We ran GGA-PBEsol on Co diffusion in bulk Cu (remark: the same calculation in r2SCAN missed its lab check) and found that its Q (formation + migration) is 2.36 eV. When migration of Mo along a Σ3 [1-10](112) symmetric tilt grain boundary in fcc-Rh is calculated with GGA-PBEsol (remark: the same calculation in r2SCAN missed its lab check), the diffusion activation energy along [1-10], including any defect formation is 2.90 eV, the diffusion activation energy along [11-1], including any defect formation is 3.00 eV, the activation energy difference relative to bulk diffusion, along the easiest direction is -1.33 eV and the ΔQ + E_seg for the direction of lowest activation energy, with ΔQ = Qgb − Q_bulk is -1.40 eV.